Computed values

bilayer of boron phosphide on MoSSe (S-Mo-Se from the bottom) with its upper layer shifted 5/12 of the cell's long diagonal from AbA Ab stacking, sites lettered from the bottom, anions in capitals, strained to a common lattice, AbA Bc is at 1/3 by r2SCAN+rVV10 (remark: not checked against measurements) -> energy relative to AbA Bc stacking 9.33 meV per unit cell, interlayer spacing between the facing atomic planes 3.519 Å, electrostatic potential step (vacuum above minus below) 865.4 mV